At the LAK on r2SCAN geometries level, an O atom (bonded to 1 In and 2 Ga; 3.91 Å from the defect) at an O vacancy (charge +2; the missing O was bonded to 2 In, 1 Ga and 1 Zn; nearest metals Ga at 2.0 Å, In at 2.1 Å, Zn at 2.2 Å, In at 2.2 Å and In at 3.4 Å) in amorphous In-Ga-Zn oxide (In:Ga:Zn = 3:2:1) (remark: such values missed their lab check; a learned potential made the glass) shows an oxygen-17 quadrupolar coupling C_Q of 3.89 MHz.

According to PBEsol + non-self-consistent spin-orbit coupling on rescaled r2SCAN geometries, a free-standing 1.13 nm thick (112) film of NbAs in I41md (10 atomic layers, unlike faces with the top one Nb-terminated, with 3.2 O atoms/nm² adsorbed in an ordered layer on the top face, 300 K, current along [1-10]) (remark: not checked against measurements; functionals differ widely on its moments) has a ballistic Landauer conductance per unit width at μ − EF = -0.2 eV of 1.16 G₀/nm, a ballistic Landauer conductance per unit width at μ − EF = -0.1 eV of 1.46 G₀/nm, a ballistic Landauer conductance per unit width at μ − EF = +0.1 eV of 2.07 G₀/nm and a ballistic Landauer conductance per unit width at μ − EF = +0.2 eV of 2.93 G₀/nm.

According to r2SCAN on HSE06 geometries, Hg on Ga's site in zinc-blende GaP in F-43m (charge 0, spin 1/2, about Cs symmetry, nucleus: P with 4 Ga at 2.36 Å, 7.84 Å from the atom with the most spin, mean of 2 alike) (remark: probably depends on the cell's size; sensitive to the k-mesh) has a spin density integrated over the atom's Voronoi cell of 0.021 electrons.

According to rev-vdW-DF2, the band of the O-H stretch of weakly hydrogen-bonded OH bonded to Si (the higher in wavenumber of 2 such; one mode per cell) at the reacting site after the step O-H* + MoCl5 → O-MoCl4* + HCl on (101)-oriented alpha-cristobalite SiO2 with 4.9 Q3 Si-OH surface sites per nm² (lateral cell size 1.6 nm²) (remark: the product may have lower forms) has a mean internuclear distance r of the bonds taking part in the stretch of 0.977 angstrom.

At the HSE06-D3(BJ)//r2SCAN+rVV10 with a ωB97M-V cluster correction level, the etch step (*Si)SiF3 + F(g) → *Si• + SiF4(g) (F• breaking the last Si-Si back bond) on Si(111) with one H bonded to every outermost Si atom (lateral cell area of 1.15 nm²) (remark: r2SCAN+rVV10 missed its lab check on barriers; its electronic state is in doubt; no saddle was found; semilocal DFT tends to lower or remove radicals' barriers) shows an overall activation barrier including product desorption (maximum energy increase from any state to a subsequent one) of 0.24 eV.

According to RPBE at r2SCAN's lattice, the C_As-As_Ga complex in gallium monoarsenide (charge 0, C3v symmetry, local vibrational mode: the 2nd highest of 2) has a harmonic wavenumber for a supercell of 64 lattice sites with single-k-point sampling of 454 1/cm.

According to GGA-PBEsol, the band of the C-H stretch of CH bonded to two C and Ir (the lower in wavenumber of 2 such; one mode per cell) at the reacting site after the step RuCp2 → Ru(C5H5)* + C5H5* on O/Ir(111) at θ = 1/4 ML, fcc hollow sites, (2×2) (lateral cell size 1.0 nm²) (remark: the product may have lower forms) has a mean internuclear distance r of the bonds taking part in the stretch of 1.098 angstrom.

At the ωB97X-D3(BJ) level, the gas-phase silylation ScCp2Cl + SiH4 → Sc(SiH3)CpCl + CpH shows a d(Sc-C) for the reacting bond of reactant 1 of 2.44 angstrom, a Mayer bond order of the reacting Sc-C bond in the first reactant of 1.82, an atomic charge of Sc in the first reactant from Hirshfeld population analysis of 0.44 e, a separation between the H and Si atoms of the second reactant's reacting bond of 1.48 angstrom and a Mayer bond index for the H-Si bond that reacts in the second reactant of 0.96.

According to harmonic transition-state theory on rev-vdW-DF2, the reaction ScCp2Cl* + H* → ScCp2* + HCl* on Al/Sc-terminated Al3Sc(111) precovered with 10.3 H per nm² (2.03 nm² cell) (remark: this method missed its lab check on clean surfaces' barriers; the saddle has no imaginary mode on a rigid slab; may be too fast, as any rise to the separated fragments isn't counted) has a base-10 logarithm of the per-site forward rate constant in s⁻¹ at 200 °C and unit coverages of -6.1, a base-10 logarithm of the per-site forward rate constant in s⁻¹ at 300 °C and unit coverages of -2.8 and a base-10 logarithm of the per-site forward rate constant in s⁻¹ at 400 °C and unit coverages of -0.4.

According to LAK on r2SCAN geometries, an O atom (bonded to 2 In and 2 Zn; 3.24 Å from the defect) at an O vacancy (charge +2; the missing O was bonded to 3 In; nearest metals In at 2.3 Å, In at 2.7 Å, In at 2.8 Å, Zn at 2.9 Å and Zn at 3.0 Å) in amorphous InZnO_x (In/Zn = 2/1) (remark: such values missed their lab check; a learned potential made the glass; includes a lasting rearrangement of the glass) has an oxygen-17 quadrupolar coupling C_Q of 0.98 MHz.

According to ωB97M-V/SMD//B3LYP-D4, aqueous HF plus H3O⁺ cleavage of the Si-O bond at SiF2-O in the strained SiO2 ring model SiF2O(SiH2O) (with 3 extra waters treated explicitly, 1 mol L⁻¹ preassembled etchant, via an associative path other than the lowest path identified) (remark: this method missed its lab check; rough, as a constrained structure stands in for a saddle) has an activation free energy at 25 °C (largest rise from the reactants or any earlier minimum) of 36.2 kJ/mol.

According to r2SCAN on HSE06 geometries, Rh_Si in 4H-carborundum (4H polytype, charge -1, spin 1, on the hexagonal site of Si, about Cs symmetry, nucleus: C with 4 Si at 1.88 to 1.90 Å, 4.76 Å from the atom with the most spin) (remark: the ground state is unsure) has a spin density integrated over the atom's Voronoi cell of 0.022 electrons.